GGA-PBEsol gives SrRhCoSi2 (I-4m2) a density of states within about 0.4 eV of the Fermi level of 0.448 states/eV per atom.
LDA gives V₆SiC₃ (P2₁/m) a density of states within about 0.4 eV of the Fermi level of 0.639 states/eV per atom.
OFR2 gives the Ba_Sr defect in BiCuSr (P4/nmm) (12.5% Ba substitution) a density of states within about 0.4 eV of the Fermi level of 0.155 states/eV per atom.
LDA gives BiTi₄N₂S (P6̄m2) a density of states within about 0.4 eV of the Fermi level of 0.527 states/eV per atom.
HSEsol gives the V_Cu⁰ defect (next to 4 Al, 3 Cu and 4 Ir) in Al₃Cu₃Ir₂ (P3m1) (supercell of 32 atoms) a density of states within about 0.4 eV of the Fermi level of 0.286 states/eV per atom.
GGA-PBEsol predicts that the v_Hf⁰ defect in VNb₂Hf₂C₅ (R3̄m) (supercell of 40 atoms) has a density of states within about 0.4 eV of the Fermi level of 0.341 states/eV per atom.
GGA-PBEsol gives a free-standing 2D crystal of Ge₁₈S₁₈AsSe₁₇ a density of states within about 0.4 eV of the Fermi level of 0.255 states/eV per atom.
r²SCAN predicts that a neutral Cu vacancy in Nb2CuZn3 (P63/mmc) (36-atom cell) has a density of states within about 0.4 eV of the Fermi level of 0.821 states/eV per atom.
r2SCAN+SOC predicts that the V_La⁰ defect (site 3 of 3) in Al₄InLa₅ (P4/mmm) (supercell of 40 atoms) has a density of states within about 0.4 eV of the Fermi level of 0.601 states/eV per atom.
r2SCAN-L gives GaAl₂CuIr₄ (Fmm2) a density of states within about 0.4 eV of the Fermi level of 0.376 states/eV per atom.
vdW-DF2 gives CuAgBa₂ (P1̄) a density of states within about 0.4 eV of the Fermi level of 0.759 states/eV per atom.
HSE gives the V_Pt⁰ defect in PtCoWTi (Pmmm) (supercell of 32 atoms) a density of states within about 0.4 eV of the Fermi level of 0.673 states/eV per atom.